Calculations on ordered TaW2.5Mo0.5N4 (P1) with HSEsol yield an average DOS within approximately ±0.4 eV of the Fermi level of 0.337 states/eV per atom. Calculations on the (10-10) surface of CaSbF6 (R-3) (8.7 Å film) with GGA-PBEsol yield a work function φ of 6.01 eV.